First-principles data

GdGe39AsSe32S7 (space group P1) by PBE0 -> electronic band gap at the PBE0 level 2.04 eV